formula	space group	theory	remark	net magnetic moment [μB/atom]
AlAgCrWVTa	P4mm	DFT-r2SCAN	-	0.04
Fe3Ti2P	P63/mmc	DFT-r2SCAN	-	0.77
RuRh2Te6	C2/m	r2SCAN+rVV10	-	0.00
Fe4YCaSi4	P4/mmm	DFT-r2SCAN	-	0.93
Cr2BiO5	P21/c	DFT-r2SCAN	-	0.00
PtScGe3As9	Pm	r2SCAN+rVV10	-	0.00
Pd2NpSb	P4/mmm	r2SCAN+rVV10	-	1.03
nickel stannate	R-3	r2SCAN+U+rVV10	-	0.00
SrSc3As3	R-3c	DFT-r2SCAN	-	0.00
SrC3	Pnnm	r2SCAN+rVV10	-	0.00
YLa5Ge4	Cc	DFT-r2SCAN	the magnetic order is undecided	0.07
antimony	Imma	r2SCAN+D4	-	0.00
ZrCa3Se4	P3m1	r2SCAN+rVV10	-	0.00
AlInBaSi	P1	DFT-r2SCAN	-	0.00
ScNiBeO4	Pnma	r2SCAN+U	the magnetic order is undecided	0.14
ZrSi2N4	P6122	DFT-r2SCAN	-	0.00